Calculated properties

Compound, System, Method, Remark, Transition-state energy relative to the separated reactants [eV]
amorphous InGaZnO4 with 6.9 OH per nm², "reaction O-H* + MoO2Cl2 → O-MoOCl2(OH)*, 1.16 nm² cell", optB88-vdW//r2SCAN+rVV10, r2SCAN+rVV10 missed its lab check on barriers; a lower path may exist; one patch of a glass that a learned potential made; the slab has a lower form, -1.08